{"compound": "Rh₅PtAu₂Zn₄", "space_group": "I4/mmm", "method": "SOGGA", "V/N [A^3/atom]": 13.9}
{"compound": "LuTiAl₆", "space_group": "P4/mmm", "method": "r2SCAN", "V/N [A^3/atom]": 16.7}
{"compound": "Sc3TiAu4", "space_group": "P4/mmm", "method": "PBEsol", "V/N [A^3/atom]": 18.3}
{"compound": "Rb₂PdH₂", "space_group": "I4/mmm", "method": "PBEsol", "V/N [A^3/atom]": 22.7}